{"formula": "BN", "case": "nitrogen recoil atom, hexagonal BN structure, bonded to 3 B, 192-atom cell at 0 K, at r2SCAN+rVV10's lattice, kicked about 3° off [-1010], 3° from pointing at a bonded neighbour, on a line that passes 0.1 Å from the B atom 1.4 Å ahead", "xc": "r2SCAN molecular dynamics", "greatest kinetic energy of any other atom (after a recoil of 42.8 eV) [eV]": 28.8, "greatest kinetic energy of any other atom (after a recoil of 51.4 eV) [eV]": 35.8, "greatest kinetic energy of any other atom (after a recoil of 61.6 eV) [eV]": 44.4, "greatest kinetic energy of any other atom (after a recoil of 74 eV) [eV]": 54.9, "greatest kinetic energy of any other atom (after a recoil of 81 eV) [eV]": 61.0, "greatest kinetic energy of any other atom (after a recoil of 88.7 eV) [eV]": 67.6}
{"formula": "C", "sg": "#227", "case": "As-Be pair (As_C–Be_C), charge 0, spin 1/2, about C3v symmetry, nucleus: C with 4 C at 1.53 to 1.56 Å, 3.73 Å from the atom with the most spin, mean of 3 alike", "xc": "DD-PBE0 on HSE06 geometries", "isotropic ¹³C hyperfine coupling a [MHz]": 11.4, "axial ¹³C hyperfine coupling b (A∥ = a + 2b) [MHz]": 3.74, "net spin on the atom (in its Voronoi cell) [electrons]": 0.028}